According to hybrid DFT (HSE06), substitutional Mg on the Si site next to substitutional P on the C site in 4H-SiC (4H polytype, charge +2, spin 3/2, on the quasi-cubic site of C and the quasi-cubic site of Si, about C3v symmetry, nucleus: Mg with 4 C at 2.09 to 2.36 Å and 1 P at 2.39 Å, part of the defect, 2.09 Å from the atom with the most spin) (remark: the isotropic part lacks core polarization) has an isotropic hyperfine constant a(²⁵Mg) of -4.80 MHz and a ²⁵Mg axial hyperfine parameter b (A∥ = a + 2b) of 1.20 MHz. At the r2SCAN+rVV10 level, a free-standing (101) slab of polar orthorhombic (Pca21) Hf0.5Zr0.5O2 with 8 cation layers (polar axis c, Hf and Zr in alternate planes, with 1 × (O replaced by N on the positive face and H⁺ added on the negative face) per 37 Å² cell) (remark: not checked against measurements; sensitive to the arrangement of H; the k-mesh can miss a band edge) shows an electron affinity from the bulk CBM at the positive polar surface of 2.29 eV. According to rev-vdW-DF2 on r2SCAN+rVV10 geometries, the reaction Si-O + CH3OH → Si-OCH3 + H-O of one molecule with one Si-O bond in SiOCN (amorphous, 11 at% H, model formula Si40O40N18C10H14) (lowest value found among bonds of this type) (remark: barely checked against measurements; the glass is a bond-switching model; probably about 0.2 eV too low, to judge by coupled cluster on molecules) has a TS energy (relative to the isolated molecule and bare glass) of 0.01 eV. According to r2SCAN+rVV10, Au_2 supported on the 0.5 ML (2×1) phase of O chemisorbed in the threefold hollows of Mo(110) (most stable isomer lying flat on the surface) has a shortest Au-Au distance in the cluster of 2.82 Å, a shortest adsorbate–Mo(surface) distance of 2.73 Å, a q_B(cluster) of -0.62 e, a m_s of the cluster (Hirshfeld, net) of 0.0 μB and a cluster adhesion energy referenced to the unrelaxed gas-phase cluster in its supported shape (positive means bound) of 4.86 eV. At the HSE06 on r2SCAN geometries level, an O atom (bonded to 1 In, 1 Ga and 2 Zn; 1.86 Å from the defect) at interstitial H (charge +1; as a hydroxyl; nearest metals In at 2.6 Å, In at 2.6 Å, In at 2.6 Å, Zn at 2.7 Å and Zn at 3.0 Å) in melt-quenched amorphous InGaZnO4 (quench rate 3 K/ps) (remark: such values missed their lab check; a learned potential made the glass) shows a C_Q(¹⁷O) of 2.42 MHz. At the LAK on r2SCAN geometries level, an O atom (bonded to 2 In and 1 Ga; to 2 In and 2 Ga without the defect; 2.78 Å from the defect) at an O vacancy holding two H (charge 0; as two H on metals; the missing O was bonded to 3 In and 1 Ga; nearest metals In at 1.9 Å, In at 2.1 Å, Ga at 2.4 Å, In at 2.5 Å and In at 3.9 Å) in non-crystalline In-Ga oxide of metal composition In:Ga = 1:1 (remark: such values missed their lab check; a learned potential made the glass) shows a C_Q(¹⁷O) of 4.14 MHz. According to LAK on r2SCAN geometries, an O atom (bonded to 3 In and 1 Zn at 1.95 to 2.22 Å) in non-crystalline In-Zn oxide of metal composition In:Zn = 1:1 (melt-quench model no. 7, without defects) (remark: such values missed their lab check; a learned potential made the glass) has a C_Q(¹⁷O) of 2.82 MHz. At the r2SCAN+rVV10 level, the reaction Hf-O + H2 → Hf-H + H-O of one molecule with one Hf-O bond in non-crystalline HfAl2O5 (one 2.07 Å Hf–O bond selected for low product energy, attacked Hf with 7 O neighbours, leaving O with 2 Al and 1 Hf neighbours at 103° and 104° to the bond) (remark: this method missed its lab check on reaction energies; a learned potential made the glass; other bonds change too; the search is unsure in glasses with a metal; the attacked bond doesn't fully break) shows a Gibbs free energy of reaction at 25 °C with each gas at 1 bar of 1.07 eV, a Gibbs free energy of reaction at 400 °C with each gas at 1 bar of 1.57 eV and a Gibbs free energy of reaction at 900 °C with each gas at 1 bar of 2.24 eV. According to DFT (r2SCAN), Mo2C (Pbcn) (ζ-Fe2N-type structure, axes a < c < b, in shear on (100) along [001], other stresses relaxed) has an E_strain at shear strain γ = 1.4% of 1.3 meV/atom, an E_strain at shear strain γ = 3.5% of 8.4 meV/atom, an E_strain at shear strain γ = 7% of 32.9 meV/atom, an E_strain at shear strain γ = 10.5% of 71.7 meV/atom, an E_strain at shear strain γ = 14% of 122.0 meV/atom and an E_strain at shear strain γ = 15.8% of 150.1 meV/atom. According to HSE06 on r2SCAN geometries, the F-43m AlSb host with carbon incorporated at 3.12% of the antimony lattice positions (5.4×10²⁰ cm⁻³) (ordered doping with neutral centers, lattice parameters constrained to undoped r2SCAN+rVV10 values, excluding spin-orbit coupling) (remark: this method missed its lab check) has a computed bandgap shift upon doping, measured between the host-like band edges of -0.077 eV. At the rev-vdW-DF2 level, the band of the Ru-C stretch of C bonded to O and Ru (one mode per cell) at the reacting site after the step CoCp(CO)2 → Co(C5H5)(CO)* + CO* on bare Ru(0001) (1.0 nm² cell) (remark: such values missed their lab check in r2SCAN+rVV10; the product may have lower forms) shows a vibrational frequency in the harmonic approximation of 484 1/cm. At the hybrid DFT (HSE06) level, Zn on Al's site in rhombohedral LaAlO3 (R-3c) (in its lowest form at each charge) (remark: rough, as the host's stress is far from linear; the supercell may bias an open shell's anisotropy; not checked against measurements) shows a defect level E(+1/0) − E_v, hydrostatic strain with ΔV/V₀ = +1.5% of 0.350 eV, a CTL (+1/0) from the valence band edge at -1% strain, [100] uniaxial loading, most favourable orientation of 0.311 eV and a CTL (+1/0) from the valence band edge at +1% strain, [100] uniaxial loading, most favourable orientation of 0.353 eV.